rhombohedral ordered Sn₀.₂₅Si₀.₇₅O₂ (R3m, No. 160), at 5 GPa
functional: DFT (LDA)
volume change: -3.637 %